{"compound": "WHfN2", "space_group": "P3m1", "system": "on the lattice of TiWN2", "method": "DFT (PBEsol)", "calculated band gap [eV]": 0.00}
{"compound": "AlInO3", "space_group": "R3c", "method": "DFT (PBEsol)", "energy of formation [eV per atom]": -2.36}
{"compound": "ZrSrSi2", "space_group": "Amm2", "method": "DFT (PBEsol)", "energy of formation [eV per atom]": -0.49}
{"compound": "Pd", "space_group": "Fm-3m", "method": "DFT (PBE)", "lattice constant a [Å]": 3.945, "density [g/cm³]": 11.52, "mean distance to the nearest neighbour [Å]": 2.789, "lab value": "a = 3.89 Å (fcc, 298 K), density 12.02 g/cm³ (cubic, 293 K)"}
{"compound": "VZr3Hf2N6", "space_group": "C2", "system": "-3% uniaxial strain along [010]", "method": "MACE-MPA-0 (machine-learned potential)", "energy relative to the unstrained cell [meV/atom]": 10.23, "uniaxial stress, positive in tension [GPa]": -9.482}
{"compound": "ZnK4P2", "space_group": "R-3m", "system": "+3% shear strain between [0001] and [1-100]", "method": "DFT (PBE)", "remark": "doubtful", "hole mass (harmonic mean over directions) [m_e]": 2.513}
{"compound": "GaAlN2", "space_group": "P3m1", "system": "-1% biaxial strain in the (0001) plane", "method": "DFT (PBEsol)", "strain normal to the (0001) plane [%]": 0.509}
{"compound": "CdCu5O6", "space_group": "Cm", "method": "MACE-MPA-0 (machine-learned potential)", "volume [Å³ per atom]": 12.3}
{"compound": "WS2", "space_group": "P-3m1", "method": "PBE+D3(BJ)", "density [g/cm³]": 7.968, "mean distance to the nearest neighbour [Å]": 2.420, "lattice constant a [Å]": 3.181, "lattice constant c [Å]": 5.895, "shortest distance from W to another atom [Å]": 2.420, "lab value": "WS2 (P63/mmc): density 7.6 g/cm³"}
{"compound": "PbCdSTe", "space_group": "R3m", "system": "on the lattice of CdHgSTe", "method": "DFT-LDA", "hole mass (harmonic mean over directions) [m_e]": 0.685}
{"compound": "NiCoGeSi", "space_group": "P2_1", "system": "-2% biaxial strain in the (001) plane", "method": "DFT (PBE)", "lattice constant a [Å]": 4.488, "lattice constant b [Å]": 4.468, "lattice constant c [Å]": 4.702, "density [g/cm³]": 7.693, "mean distance to the nearest neighbour [Å]": 2.351, "shortest distance from Ge to its first shell of neighbours [Å]": 2.395}
{"compound": "Cu4CsSe3", "space_group": "P4/mmm", "method": "PW91", "density of states within about 0.2 eV of the Fermi level [states/eV per atom]": 0.455}
{"compound": "ZnPbSSe", "space_group": "Pmm2", "method": "DFT (PBE)", "energy of formation [eV per atom]": -0.44}
{"compound": "ZnGeCS", "space_group": "Pmm2", "method": "DFT (PBEsol)", "energy of formation [eV per atom]": 0.12}
{"compound": "BiSe", "space_group": "P6_3/mmc", "method": "r2SCAN meta-GGA", "remark": "doubtful", "density of states within about 0.2 eV of the Fermi level [states/eV per atom]": 0.532, "mean Fermi velocity [10⁵ m/s]": 6.927}
{"compound": "ZnCdO2", "space_group": "R3m", "system": "on the lattice of MgZnO2", "method": "DFT (PBEsol)", "mean distance to the nearest neighbour [Å]": 1.945, "mean distance from the Cd site to its 4 nearest neighbours [Å]": 2.069}